Computed values

Calculations on Pd2MgSi (Cmcm) with r2SCAN meta-GGA yield a bulk elastic modulus of 120 GPa.
With r2SCAN+rVV10, we obtain for C12H12Cu3N8 (P-1) a bulk elastic modulus of 23 GPa.
Calculations on Pt2Pd3 (I4/mmm) with r2SCAN meta-GGA yield a bulk elastic modulus of 215 GPa.
Calculations on CuIrY2C (P4/mmm) with r2SCAN meta-GGA yield a bulk elastic modulus of 124 GPa.
With r2SCAN meta-GGA, we obtain for Au4Sc (I4/m) a bulk elastic modulus of 144 GPa.
With r2SCAN+U, we obtain for sodium nickel carbonophosphate (P21/m) a bulk elastic modulus of 75 GPa.
With r2SCAN meta-GGA, we obtain for RhNiY2B2N2 (P-4m2) a bulk elastic modulus of 199 GPa.
With r2SCAN+rVV10, we obtain for AgCu2Cl6 (P-1) a bulk elastic modulus of 24 GPa.
Calculations on Ga9Y2Ca (P4/mmm) with r2SCAN meta-GGA yield a bulk elastic modulus of 64 GPa.
Calculations on scandium monoselenide (P63/mmc) with r2SCAN meta-GGA yield a bulk elastic modulus of 87 GPa.
With r2SCAN meta-GGA, we obtain for Ti2ON2 (P1) a bulk elastic modulus of 228 GPa.
Calculations on Al5GaFe6 (Cmmm) with r2SCAN meta-GGA yield a bulk elastic modulus of 140 GPa.
Calculations on Al8Mo2W (C2/m) with r2SCAN meta-GGA yield a bulk elastic modulus of 157 GPa.
With r2SCAN meta-GGA, we obtain for FeLa2Si2 (C2/m) a bulk elastic modulus of 63 GPa.
Calculations on AgInGeO4 (I-4) with r2SCAN meta-GGA yield a bulk elastic modulus of 63 GPa.
With r2SCAN meta-GGA, we obtain for W-phase Zn2MgY a bulk elastic modulus of 66 GPa.
With r2SCAN meta-GGA, we obtain for ZnRu6Zr5 (Immm) a bulk elastic modulus of 193 GPa.
Calculations on SnCuTeO6 (C2/c) with r2SCAN meta-GGA yield a bulk elastic modulus of 96 GPa.
With r2SCAN meta-GGA, we obtain for Rh6RuFe (P4/mmm) a bulk elastic modulus of 268 GPa.
With r2SCAN meta-GGA, we obtain for Cu4Hf3Si2 (P-62m) a bulk elastic modulus of 160 GPa.
With r2SCAN meta-GGA, we obtain for AlCuPt2La (I-4m2) a bulk elastic modulus of 125 GPa.
Calculations on In3YLa (Cmcm) with r2SCAN meta-GGA yield a bulk elastic modulus of 56 GPa.
Calculations on AuPd2V (Pmmm) with r2SCAN meta-GGA yield a bulk elastic modulus of 171 GPa.
With r2SCAN meta-GGA, we obtain for MnCrV6 (Amm2) a bulk elastic modulus of 97 GPa.